First-principles data

gaseous HfCl4(NH3), name: amminetetrachlorohafnium
functional: ωB97M-V//ωB97X-D3(BJ)
Hf 5d contribution to the orbital occupied by the extra electron at the optimized anion geometry: 63 %
Hf 6s contribution to the orbital occupied by the extra electron at the optimized anion geometry: 14 %
Cl 3p contribution to the orbital occupied by the extra electron at the optimized anion geometry: 9 %
proportion of the added electron's orbital lying outside the occupied shells of the free atoms at the optimized anion geometry: 11 %
excess-electron orbital RMS radius (optimised anion): 1.8 Å

gaseous HfEtCl3, name: trichloro(ethyl)hafnium
functional: ωB97M-V//ωB97X-D3(BJ)
Hf 5d contribution to the orbital occupied by the extra electron at the optimized anion geometry: 66 %
Hf 6s contribution to the orbital occupied by the extra electron at the optimized anion geometry: 18 %
Cl 3p contribution to the orbital occupied by the extra electron at the optimized anion geometry: 7 %
proportion of the added electron's orbital lying outside the occupied shells of the free atoms at the optimized anion geometry: 8 %
excess-electron orbital RMS radius (optimised anion): 1.8 Å